lone iridium adatom at a B step on Ir(111) whose edge has indium in every second site | DFT (PBEsol) (remark: the same calculation in r2SCAN+rVV10 missed its lab check on metal adatoms; the adatom is metastable, as it's lower once it enters or rearranges the surface; the added element's arrangement is assumed) | atomic adsorption energy at the ascending step edge, relative to the free atom (negative if bound) -7.212 eV
gas-phase OH⁺ formation via e⁻ + SnH$_{2}$(OH) → SnH$_{2}$ + OH⁺ + 2e⁻ | CCSD(T)//ωB97X-D3(BJ) (remark: not checked against measurements) | thermodynamic energy threshold E$_{thr}$ at 0 K 15.65 eV
Cu + Xe system (two neutral atoms in free space), lowest-lying state found, measured from the free-atom dissociation limit | scalar-relativistic ωB97M-V (remark: not checked against measurements) | pair interaction energy at an interatomic distance of 1.3 Å 43.40 eV | pair interaction energy at an interatomic distance of 1.4 Å 28.48 eV | pair interaction energy at an interatomic distance of 1.5 Å 18.70 eV | pair interaction energy at an interatomic distance of 1.6 Å 12.24 eV | pair interaction energy at an interatomic distance of 1.8 Å 5.121 eV | pair interaction energy at an interatomic distance of 2 Å 2.066 eV
amorphous SiO$_{2}$ with 4.1 OH per 100 Å² of surface, reaction [C2H3O2]* + AlMe2(OiPr) → Me* + [C2H3O2]AlMe(OiPr) (AlMe2(OiPr) = isopropoxodimethylaluminium) at a full inhibitor layer of acetic acid (bound by AcOH + OH* → C2H3O2* + H2O; 3.4 per nm²), less one molecule per cell,, 1.45 nm² supercell, gas pressure 10 Pa | transition-state theory on HSE06-D3(BJ)//r2SCAN+rVV10 (remark: not checked against measurements; a higher saddle may lie on the way; an unconfirmed saddle; one patch of a glass that a learned potential made; the slab has a lower form; with estimated vibrations) | common logarithm of the forward reaction rate coefficient (per second, from the adsorbed state) at 250 °C -2.9
amorphous InGaZnO$_{4}$, H atom (neighbours Zn at 1.74 Å (which has 4 O), In at 2.12 Å (4 O); nearest O at 2.25 and 2.40 Å; H at 2.13 Å) with the most spin in its sphere at an O vacancy holding two H (charge +1; as two H on metals; the missing O was bonded to 2 In, 1 Ga and 1 Zn; nearest metals In at 2.1 Å, Zn at 2.2 Å, Ga at 2.3 Å, In at 2.7 Å and Zn at 3.1 Å) | HSE06 on r2SCAN geometries (remark: a learned potential made the glass; the structure isn't a minimum in HSE06; this form is never the stable one in HSE06) | s-orbital spin population in the atom's PAW sphere 0.249 electrons
gaseous B(NH2)2, name: diamidoboron | PBE0-D3(BJ)//ωB97X-D3(BJ) (remark: not checked against measurements) | ionisation energy (vertical) 7.86 eV | adiabatic ionization energy 5.89 eV | electron affinity (adiabatic) -0.10 eV | negative-ion vertical detachment energy 0.10 eV
atomic H adsorbed on Cu(100), with half a layer of Cl in fourfold hollows (c(2×2)), coverage of 0.99 nm⁻² | r2SCAN+rVV10 | min. d(H–Cu), adsorbate H to surface Cu 1.81 Å
transition state of the gas-phase reaction Hf(CH3O)(MeCp)2(CH3) + SiH3NHSiH3 → Hf(N(SiH3)2)(CH3O)(MeCp)2 + CH4, singlet path; second reactant: a molecular model of an imide bridge; surface modeled: silicon nitride | ωB97X-D3(BJ) | imaginary frequency magnitude 1306 cm^-1 | internuclear distance R(Hf–Si) of the additional bond between the two reactant fragments 3.21 Å | MBO(Hf–Si) for the additional bond between reactants 1 and 2 0.13 | internuclear distance R(Hf–H) of the additional bond between the two reactant fragments 2.04 Å | MBO(Hf–H) for the additional bond between reactants 1 and 2 0.24 | internuclear distance R(O–Si) of the additional bond between the two reactant fragments 2.05 Å